Li₂AgF₆ (space group P4₂/mnm, tetragonal) was studied in PBE (remark: doubtful: it includes the strain energy of another functional's geometry), where its E_form equals -1.85 eV/atom. Within PBE+D3(BJ), HfVS4 (space group P2/m) is found to have a unit cell dimension a of 5.582 Å, a cell parameter along the b axis of 3.416 Å, a c of 5.934 Å, a calculated density of 5.249 g/cm³, a mean nearest-neighbour distance of 2.416 Å and a conventional-cell β of 90.13 °. Within PBE+D3(BJ), an isolated sheet of Sb₂OTe₂ (space group C2/m, monoclinic) (1 layer) is found to have a computed E_gap of 0.79 eV. Within PET-OMAD-S (machine-learned potential), Ti2NbN3 (space group I4/mmm) is found to have an average volume per atom of 9.7 Å^3/atom.